First-principles data

## ordered Ge0.25Sn0.75Te0.75Se0.25 [Amm2, orthorhombic]
DFT (PBEsol) results
mean atomic volume: 29.0 Å³/atom

## K2BiOF5 [I4mm, tetragonal]
SevenNet-0 (machine-learned potential) results
mean atomic volume: 19.7 Å³/atom